DFT results

ωB97M-V/SMD//B3LYP-D4 predicts that the third transition state in the aqueous cleavage of the Ge-O bond of GeF3-OSiH3 (a cluster model of SiGe's oxide) by HCl (3 further explicit waters, etchant at 1 mol/L, its parts already together, associative path; at this point: H transfer) has a Wiberg bond index of the Ge–O bond to the leaving group of 0.48, an IAO partial charge of the central Ge of 1.69 e and a leaving O atom charge (IAO) of -0.88 e.

r2SCAN gives an O atom (bonded to 4 In; 3.18 Å from the defect) at an O vacancy (charge 0; the missing O was bonded to 3 In; nearest metals In at 1.7 Å, In at 1.8 Å, In at 2.2 Å, In at 3.2 Å and Ga at 3.6 Å) in amorphous In-Ga-Zn oxide (In:Ga:Zn = 3:1:1) (remark: not checked against measurements; a learned potential made the glass; with the core hole its sign may differ) an O 1s binding energy shift in the initial-state approximation, relative to the O mean in the pristine film of -0.13 eV and an initial-state oxygen 1s core-electron binding energy minus that of the same atom without the defect of -0.05 eV.

ωB97M-V//ωB97X-D3(BJ) gives gas-phase abstraction from SiCl(CH<sub>3</sub>)<sub>3</sub> by atomic hydrogen to form SiCl(CH<sub>2</sub>)(CH<sub>3</sub>)<sub>2</sub> and H<sub>2</sub> a H(products) − H(reactants) at 298 K of -4.8 kJ mol⁻¹, a reaction Gibbs free energy (T = 100 °C, p = 1 bar) of -17.4 kJ mol⁻¹, a reaction Gibbs free energy (T = 200 °C, p = 1 bar) of -20.8 kJ mol⁻¹, a reaction Gibbs free energy (T = 300 °C, p = 1 bar) of -24.2 kJ mol⁻¹ and a reaction Gibbs free energy (T = 400 °C, p = 1 bar) of -27.7 kJ mol⁻¹.

r2SCAN-D4//ωB97X-D3(BJ) predicts that the gas-phase dissociative electron attachment e⁻ + GeCl2(OtBu) → GeCl2⁻ + OtBu (remark: not checked against measurements) has a thermochemical threshold at 0 K of 0.27 eV.

RPBE//rev-vdW-DF2 gives the reaction TiCpNCl* → TiCpCl* + N* on N/Ti-terminated TiN(100) a reaction barrier measured from the adsorbed reactant of 2.64 eV.

ωB97M-V//ωB97X-D3(BJ) predicts that the fragmentation [CrO]⁺ → [Cr]⁺ + O (gas phase) (remark: not checked against measurements; unsure, as CCSD(T) disagrees) has a ΔE<sub>diss</sub>(0 K) of 2.96 eV.

PBEsol on HSE06 geometries predicts that a gallium–nitrogen divacancy (VGa–VN) in wurtzite gallium nitride (charge +1, spin 1/2, about C1 symmetry, nucleus: Ga with 4 N at 1.92 to 1.95 Å, 1.92 Å from the atom with the most spin) has a C<sub>Q</sub>(⁶⁹Ga) of -12.8 MHz and a spin-up minus spin-down electron count in the atom's Voronoi cell of -0.001 electrons.

r2SCAN+rVV10 gives TiO<sub>2</sub> in the α-PbO<sub>2</sub> structure with 2 Ti replaced by Nd and 1 oxygen vacancy in a cell of 12 formula units (most stable configuration found, fully relaxed cell, P1 symmetry) (remark: not checked against measurements; the α-PbO2-type cell is partly reconstructed; the α-PbO2-type cell's phonons weren't tested) a mean distance between titanium and its coordinating neighbours of 1.913 Å, an effective CN of Ti atoms of 5.1, a mean distance between neodymium and its coordinating neighbours of 2.469 Å and an effective CN of Nd atoms of 7.9.

r2SCAN+rVV10 on rescaled rev-vdW-DF2 geometries gives W_Si in ScSi(010) (Sc-terminated, site depth 0.4 Å) (axes c < a < b) (remark: the same calculation in rev-vdW-DF2 missed its lab check on pure metals; reference state: run without spin, though it may be magnetic) an E<sub>segr</sub> from a like site at 5.4 Å depth to this site (negative if exothermic) of -0.15 eV.

PW6B95-D3(BJ)//ωB97X-D3(BJ) predicts that the metathesis reaction HfCl<sub>4</sub> + Si<sub>2</sub>H<sub>6</sub> → HfHCl<sub>3</sub> + SiH<sub>3</sub>SiH<sub>2</sub>Cl in the gas phase (remark: not checked against measurements; the saddle lies below the separated products) has an activation enthalpy ΔH‡ at 298 K for the singlet pathway from isolated reactants of 99.2 kJ mol⁻¹.

HSE06 predicts that BeO in the B4 (wurtzite) structure (at zero stress) (remark: not checked against measurements) has a kt² of 0.2 %.

transition-state theory with Eckart tunneling on ωB97M-V//ωB97X-D3(BJ) predicts that the gas-phase reaction HfCp2Cl2 + SiF(OH)(OSiH3)2 → Hf(OSiF(OSiH3)2)CpCl2 + CpH (second reactant: a molecular model of a silanol beside a fluoride; surface modeled: silica) (remark: not checked against measurements) has a log10 k<sub>HPL</sub> at 100 °C (k in cm³/molecule/s) of -23.6, a log10 k<sub>HPL</sub> at 200 °C (k in cm³/molecule/s) of -22.5, a log10 k<sub>HPL</sub> at 300 °C (k in cm³/molecule/s) of -21.6 and a log10 k<sub>HPL</sub> at 400 °C (k in cm³/molecule/s) of -21.0.